Simulation summary

DFT-PBE predicts that Ru at the Co position (Ru(Co)) in B2 CoAl (25% Ru substitution) has a lattice constant a of 2.897 Å, an average bond length at the dopant site (8 nearest neighbors) of 2.509 Å and a relative change in mean atomic volume of 4.851 %.
DFT (r2SCAN) gives Ge at the Al position (Ge(Al)) (site 3 of 4) in kyanite (Al2SiO5) (substituted fraction x = 1/8) a net spin magnetic moment per cell of 1 μB and a largest local magnetic moment (spin contribution) of 0.390 μB.
DFT (LDA) gives the B1 C1 Li1 (11-20) surface (#194) (6.9 Å thick film) a calculated lowest direct bandgap of 1.034 eV.
DFT-PBEsol gives the Al1 Cu1 Ga1 (110) surface (#216) (6.1 Å thick film) an E_surf of 1.26 J m⁻².
hybrid DFT (HSE06) gives a sheet of Al3GaN4 (remark: doubtful: it includes the strain energy of another functional's geometry) a ΔE_mix vs. isostructural 2D AlN and 2D GaN of 2.416 meV/atom.
HSE06@PBE predicts that a free-standing 2D crystal of 1T-HfS2 (#164) (2L) has a conduction band minimum below the vacuum level of 4.81 eV.
revPBE predicts that Sn at the Nb position (Sn(Nb)) in Co4 Nb1 Ti1 (#216) (substituted fraction x = 1/4) has a density of states within about 0.4 eV of the Fermi energy of 1.393 states/eV per atom, a DOS spin polarization near E_F of -19.92 % and a largest local magnetic moment (spin contribution) of 0.515 μB.
DFT (r2SCAN) gives the (110) surface of zinc-blende CdTe (F-43m) (11.4 Å film) (remark: doubtful: it includes the strain energy of another functional's geometry) an E_surf of 0.27 J m⁻².
DFT-PBEsol gives a neutral Se vacancy (V(Se)) (6-fold site) in a sheet of Ge1 Sb2 Se2 Te2 (28-atom supercell, elemental reference states) (remark: doubtful: it includes the strain energy of another functional's geometry) an energy of formation of 1.75 eV.
PW91 gives a sheet of Zr2Te3Se a work function of 4.89 eV.
PET-OMat-S+D3(BJ) (machine-learned potential) gives β-InSe (#194) a V/N of 29.5 Å³ per atom.
DFT (r2SCAN) gives a (110) film of RuNiAl2 (about 10 Å thick, with Si for the outermost Al) a calculated band gap E_g of 0.00 eV.
DFT-PBE predicts that a neutral Si vacancy (V(Si)) in willemite-II Si3N4 (28-atom supercell, Si-rich conditions) has an energy of formation of 10.05 eV.
DFT-PBEsol predicts that C3 Ga3 In1 (#187) (remark: without LO-TO splitting) has a top zone-centre optical mode of 672 cm⁻¹.
DFT-PBE gives a neutral N vacancy (V(N)) in C1 N1 Zr3 (#161) (supercell of 30 atoms) a density of states within about 0.4 eV of the Fermi energy of 0.626 states/eV per atom.
PET-OMat-S (machine-learned potential) gives Cd1 Hg2 Te5 Zn2 (#8) a bulk modulus B of 36 GPa.